Computed values

Crystal, Space group, Case, Functional, Remark, Result, observed
Ta3SbO10, Pm, -, PET-OMAD-S+D3(BJ) (machine-learned potential), -, bulk modulus 204 GPa, -
PdCoB, Fmmm, -, GGA-PBE, -, net magnetic moment 0.35 μB/atom, -
CsCl-type CoFe, -, at 6 GPa, DFT-LDA, -, net magnetic moment 2.11 μB/atom, CoFe (Pm-3m) at ambient pressure: saturation moment per atom = 2.4 μB (nearly complete atomic order)
LiCaSn, P63/mmc, -, GGA-PBEsol, doubtful, density of states within about 0.2 eV of the Fermi level 0.572 states/eV per atom, -